crystal, symmetry, case, theory, remark, result
MgGe2, R-3m, -, DFT-PBEsol, -, second-order elastic constant C13 36.92 GPa; second-order elastic constant C33 87.49 GPa; second-order elastic constant C44 23.49 GPa; ν_H 0.283; polycrystalline longitudinal elastic wave velocity v_l 4.548 km s⁻¹; v_t (polycrystal) 2.501 km s⁻¹
HfTiNi2Ge4, P4mm, -, DFT-r2SCAN, -, a 3.746 Å; lattice constant c 8.631 Å; crystallographic density D_x 8.696 g/cm^3; average nearest-neighbor distance 2.533 Å
Cr3Si-type Mo3Sn, -, -0.8% biaxial strain in the (110) plane, r²SCAN+SOC, -, electronic DOS in a window of about ±0.2 eV centered on the Fermi energy 0.560 states/eV per atom; strain energy 2.670 meV/atom; avg. in-plane stress (+ = tension) -3.275 GPa
ZrPd2Mg, Fm-3m, -, PET-OMat-S (machine-learned potential), -, mean atomic volume 17.6 Å^3/atom
CrCu3, Pm-3m, -, rVV10, not the ground state, ΔE_f 0.27 eV atom⁻¹
CaPdF5, C2/c, -, DFT-PBEsol, without LO-TO splitting, ω_max(Γ) 592 cm-1
NbRu3, P63/mmc, -, HSEsol+SOC, -, electronic DOS in a window of about ±0.2 eV centered on the Fermi energy 0.842 states/eV per atom
LaSc2AlN4, R3m, -, DFT-r2SCAN, -, mean atomic volume 12.1 Å^3/atom
Ni2Bi, Fd-3m, -, DFT-HSE06, -, mean atomic volume 15.5 Å^3/atom
MgBi2HfO6, R3, +4.5% shear strain between [11-20] and [0001], DFT-r2SCAN, -, lowest ω_opt(Γ) (< 0 if imaginary) 53.68 cm-1
Li2ZnBrCl3, Cm, -, vdW-DF-cx, -, enthalpy of mixing ΔH_mix from the P-42m end members Li2ZnBr4 and Li2ZnCl4 1.47 meV/atom
barium hexafluorosilicate, Fm-3m, "+4.5% biaxial strain in the (001) plane, other dimensions held", HISS, -, calculated lowest direct band-gap energy E_dir 9.653 eV